DFT results

At the r2SCAN+rVV10 shifted to the HSE06 gap level, Li₂AgScI₆ (lithium silver scandium iodide) (R3, No. 146) shows an onset of direct absorption at 1 per μm of 3.11 eV, a calculated onset above band gap of 0.03 eV, an onset of direct absorption at 10 per μm of 3.24 eV, a direct absorption at 589 nm of 0.00 per μm and an efficiency of an ideal solar cell 0.5 μm thick by direct absorption of 3.3 %.
According to r2SCAN+rVV10 shifted to the HSE06 gap, C18H22N4O4 (P-1) has an onset of direct absorption at 1 per μm of 3.27 eV, a calculated onset above band gap of 0.07 eV, an onset of direct absorption at 10 per μm of 4.06 eV, a direct absorption at 589 nm of 0.00 per μm and an efficiency of an ideal solar cell 0.5 μm thick by direct absorption of 1.5 %.
According to r2SCAN+rVV10 shifted to the HSE06 gap, C26H26S2 (P-1) has an onset of direct absorption at 1 per μm of 3.13 eV, a calculated onset above band gap of 0.01 eV, an onset of direct absorption at 10 per μm of 3.15 eV, a direct absorption at 589 nm of 0.00 per μm and an efficiency of an ideal solar cell 0.5 μm thick by direct absorption of 3.2 %.
At the r2SCAN shifted to the HSE06 gap level, TiK₂Si₆O₁₅ (Cc, No. 9) shows an onset of direct absorption at 1 per μm of 5.51 eV, a calculated onset above band gap of 0.04 eV, an onset of direct absorption at 10 per μm of 5.80 eV, a direct absorption at 589 nm of 0.00 per μm and an efficiency of an ideal solar cell 0.5 μm thick by direct absorption of 0.0 %.
At the r2SCAN shifted to the HSE06 gap level, K₂ZnPt₂O₆ (potassium zinc platinum oxide) (C2/m, No. 12) shows an onset of direct absorption at 1 per μm of 3.81 eV, a calculated onset above band gap of 0.13 eV, an onset of direct absorption at 10 per μm of 4.24 eV, a direct absorption at 589 nm of 0.00 per μm and an efficiency of an ideal solar cell 0.5 μm thick by direct absorption of 0.2 %.
According to r2SCAN+rVV10 shifted to the HSE06 gap, C₈HF₇N₂ (P3₂, No. 145) has an onset of direct absorption at 1 per μm of 4.23 eV, a calculated onset above band gap of 0.00 eV, an onset of direct absorption at 10 per μm of 4.23 eV, a direct absorption at 589 nm of 0.00 per μm and an efficiency of an ideal solar cell 0.5 μm thick by direct absorption of 0.0 %.
At the r2SCAN shifted to the HSE06 gap level, Sr₃Sc₂Se₆O₁₈ (R3̄c, No. 167) shows an onset of direct absorption at 1 per μm of 5.55 eV, a calculated onset above band gap of 0.05 eV, an onset of direct absorption at 10 per μm of 5.70 eV, a direct absorption at 589 nm of 0.00 per μm and an efficiency of an ideal solar cell 0.5 μm thick by direct absorption of 0.0 %.
At the r2SCAN shifted to the HSE06 gap level, La₂CaB₁₀O₁₉ (C2, No. 5) shows an onset of direct absorption at 1 per μm of 7.65 eV, a calculated onset above band gap of 0.07 eV, an onset of direct absorption at 10 per μm of 7.81 eV, a direct absorption at 589 nm of 0.00 per μm and an efficiency of an ideal solar cell 0.5 μm thick by direct absorption of 0.0 %.
According to r2SCAN+U shifted to the HSE06 gap, CsFeScF₆ (cesium iron scandium fluoride) (C2, No. 5) has an onset of direct absorption at 1 per μm of 4.73 eV, a calculated onset above band gap of 0.64 eV, an onset of direct absorption at 10 per μm of 8.40 eV, a direct absorption at 589 nm of 0.00 per μm and an efficiency of an ideal solar cell 0.5 μm thick by direct absorption of 0.0 %.
At the r2SCAN shifted to the HSE06 gap level, BaGa₂P₄O₁₄ (P1̄, No. 2) shows an onset of direct absorption at 1 per μm of 7.67 eV, a calculated onset above band gap of 0.72 eV, an onset of direct absorption at 10 per μm of 8.41 eV, a direct absorption at 589 nm of 0.00 per μm and an efficiency of an ideal solar cell 0.5 μm thick by direct absorption of 0.0 %.
At the r2SCAN shifted to the HSE06 gap level, RbIrCdH₆ (rubidium iridium cadmium hydride) (P312, No. 149) shows an onset of direct absorption at 1 per μm of 4.29 eV, a calculated onset above band gap of 0.43 eV, an onset of direct absorption at 10 per μm of 4.90 eV, a direct absorption at 589 nm of 0.00 per μm and an efficiency of an ideal solar cell 0.5 μm thick by direct absorption of 0.0 %.
At the r2SCAN shifted to the HSE06 gap level, MgNaBr₂Cl (Cmcm, No. 63) shows an onset of direct absorption at 1 per μm of 5.37 eV, a calculated onset above band gap of 0.25 eV, an onset of direct absorption at 10 per μm of 6.29 eV, a direct absorption at 589 nm of 0.00 per μm and an efficiency of an ideal solar cell 0.5 μm thick by direct absorption of 0.0 %.
At the r2SCAN shifted to the HSE06 gap level, BaZn₃V₂O₁₀H₂ (R3̄m, No. 166) shows an onset of direct absorption at 1 per μm of 4.84 eV, a calculated onset above band gap of 0.18 eV, an onset of direct absorption at 10 per μm of 5.16 eV, a direct absorption at 589 nm of 0.00 per μm and an efficiency of an ideal solar cell 0.5 μm thick by direct absorption of 0.0 %.
At the r2SCAN+rVV10 shifted to the HSE06 gap level, NbFrOBr₄ (C2, No. 5) shows an onset of direct absorption at 1 per μm of 2.83 eV, a calculated onset above band gap of 0.04 eV, an onset of direct absorption at 10 per μm of 2.97 eV, a direct absorption at 589 nm of 0.00 per μm and an efficiency of an ideal solar cell 0.5 μm thick by direct absorption of 6.5 %.
According to r2SCAN+rVV10 shifted to the HSE06 gap, C₅H₁₃NO (P2₁2₁2₁, No. 19) has an onset of direct absorption at 1 per μm of 7.07 eV, a calculated onset above band gap of 0.08 eV, an onset of direct absorption at 10 per μm of 7.49 eV, a direct absorption at 589 nm of 0.00 per μm and an efficiency of an ideal solar cell 0.5 μm thick by direct absorption of 0.0 %.
At the r2SCAN shifted to the HSE06 gap level, Rb₂KNpF₈ (rubidium potassium neptunium fluoride) (I4̄m2, No. 119) shows an onset of direct absorption at 1 per μm of 5.26 eV, a calculated onset above band gap of 1.88 eV, an onset of direct absorption at 10 per μm of 5.65 eV, a direct absorption at 589 nm of 0.00 per μm and an efficiency of an ideal solar cell 0.5 μm thick by direct absorption of 0.2 %.
According to r2SCAN+rVV10 shifted to the HSE06 gap, Cd₂ZrF₈·6H₂O (C2/c, No. 15) has an onset of direct absorption at 1 per μm of 6.99 eV, a calculated onset above band gap of 0.29 eV, an onset of direct absorption at 10 per μm of 8.29 eV, a direct absorption at 589 nm of 0.00 per μm and an efficiency of an ideal solar cell 0.5 μm thick by direct absorption of 0.0 %.
According to r2SCAN+rVV10 shifted to the HSE06 gap, LiBC₂O₄F₂·2H₂O (P2₁/c, No. 14) has an onset of direct absorption at 1 per μm of 5.38 eV, a calculated onset above band gap of 0.24 eV, an onset of direct absorption at 10 per μm of 6.75 eV, a direct absorption at 589 nm of 0.00 per μm and an efficiency of an ideal solar cell 0.5 μm thick by direct absorption of 0.0 %.
According to r2SCAN+rVV10 shifted to the HSE06 gap, Rb4TlCl5 (I4/m) has an onset of direct absorption at 1 per μm of 5.10 eV, a calculated onset above band gap of 0.02 eV, an onset of direct absorption at 10 per μm of 5.10 eV, a direct absorption at 589 nm of 0.00 per μm and an efficiency of an ideal solar cell 0.5 μm thick by direct absorption of 0.0 %.
At the r2SCAN+rVV10 shifted to the HSE06 gap level, C₂H₁₀CeCl₃O₃ (P1̄, No. 2) shows an onset of direct absorption at 1 per μm of 6.73 eV, a calculated onset above band gap of 2.09 eV, an onset of direct absorption at 10 per μm of 8.22 eV, a direct absorption at 589 nm of 0.00 per μm and an efficiency of an ideal solar cell 0.5 μm thick by direct absorption of 0.0 %.
At the r2SCAN shifted to the HSE06 gap level, Rb₂MgSe₂O₆ (R3̄m, No. 166) shows an onset of direct absorption at 1 per μm of 6.15 eV, a calculated onset above band gap of 0.04 eV, an onset of direct absorption at 10 per μm of 6.17 eV, a direct absorption at 589 nm of 0.00 per μm and an efficiency of an ideal solar cell 0.5 μm thick by direct absorption of 0.0 %.
At the r2SCAN+U shifted to the HSE06 gap level, MnKP₃O₉ (R3, No. 146) shows an onset of direct absorption at 1 per μm of 6.45 eV, a calculated onset above band gap of 1.15 eV, an onset of direct absorption at 10 per μm of 8.47 eV, a direct absorption at 589 nm of 0.00 per μm and an efficiency of an ideal solar cell 0.5 μm thick by direct absorption of 0.0 %.
According to r2SCAN shifted to the HSE06 gap, CsKH4 (P1) has an onset of direct absorption at 1 per μm of 3.81 eV, a calculated onset above band gap of 0.08 eV, an onset of direct absorption at 10 per μm of 4.17 eV, a direct absorption at 589 nm of 0.00 per μm and an efficiency of an ideal solar cell 0.5 μm thick by direct absorption of 0.3 %.
According to r2SCAN shifted to the HSE06 gap, LiVOF4 (P21/c) has an onset of direct absorption at 1 per μm of 5.39 eV, a calculated onset above band gap of 0.07 eV, an onset of direct absorption at 10 per μm of 5.72 eV, a direct absorption at 589 nm of 0.00 per μm and an efficiency of an ideal solar cell 0.5 μm thick by direct absorption of 0.0 %.
At the r2SCAN shifted to the HSE06 gap level, RbCeO₅As (C2/c, No. 15) shows an onset of direct absorption at 1 per μm of 4.36 eV, a calculated onset above band gap of 0.41 eV, an onset of direct absorption at 10 per μm of 4.54 eV, a direct absorption at 589 nm of 0.00 per μm and an efficiency of an ideal solar cell 0.5 μm thick by direct absorption of 0.0 %.
According to r2SCAN shifted to the HSE06 gap, ZnC₄O₄·2H₂O (C2/c, No. 15) has an onset of direct absorption at 1 per μm of 5.53 eV, a calculated onset above band gap of 0.05 eV, an onset of direct absorption at 10 per μm of 5.56 eV, a direct absorption at 589 nm of 0.00 per μm and an efficiency of an ideal solar cell 0.5 μm thick by direct absorption of 0.0 %.
According to r2SCAN+rVV10 shifted to the HSE06 gap, C₂H₇O₂N₃ (P1̄, No. 2) has an onset of direct absorption at 1 per μm of 5.10 eV, a calculated onset above band gap of 0.06 eV, an onset of direct absorption at 10 per μm of 5.33 eV, a direct absorption at 589 nm of 0.00 per μm and an efficiency of an ideal solar cell 0.5 μm thick by direct absorption of 0.0 %.
At the r2SCAN shifted to the HSE06 gap level, CuSeO₄·H₂O (P1̄, No. 2) shows an onset of direct absorption at 1 per μm of 4.39 eV, a calculated onset above band gap of 0.10 eV, an onset of direct absorption at 10 per μm of 4.47 eV, a direct absorption at 589 nm of 0.00 per μm and an efficiency of an ideal solar cell 0.5 μm thick by direct absorption of 0.0 %.
According to r2SCAN+rVV10 shifted to the HSE06 gap, C₁₃H₁₃AgN₄O₄S (P1̄, No. 2) has an onset of direct absorption at 1 per μm of 3.91 eV, a calculated onset above band gap of 0.05 eV, an onset of direct absorption at 10 per μm of 4.15 eV, a direct absorption at 589 nm of 0.00 per μm and an efficiency of an ideal solar cell 0.5 μm thick by direct absorption of 0.1 %.
According to r2SCAN+U shifted to the HSE06 gap, SrZnMnF₆ (strontium zinc manganese fluoride) (P312, No. 149) has an onset of direct absorption at 1 per μm of 6.89 eV, a calculated onset above band gap of 2.13 eV, an onset of direct absorption at 10 per μm of 8.58 eV, a direct absorption at 589 nm of 0.00 per μm and an efficiency of an ideal solar cell 0.5 μm thick by direct absorption of 0.0 %.
At the r2SCAN shifted to the HSE06 gap level, KLiRhF₅ (potassium lithium rhodium fluoride) (C2/c, No. 15) shows an onset of direct absorption at 1 per μm of 4.02 eV, a calculated onset above band gap of 0.48 eV, an onset of direct absorption at 10 per μm of 4.07 eV, a direct absorption at 589 nm of 0.00 per μm and an efficiency of an ideal solar cell 0.5 μm thick by direct absorption of 0.2 %.
At the r2SCAN shifted to the HSE06 gap level, BaCdV₂O₇ (barium cadmium vanadium oxide) (Pnma, No. 62) shows an onset of direct absorption at 1 per μm of 4.74 eV, a calculated onset above band gap of 0.02 eV, an onset of direct absorption at 10 per μm of 5.05 eV, a direct absorption at 589 nm of 0.00 per μm and an efficiency of an ideal solar cell 0.5 μm thick by direct absorption of 0.0 %.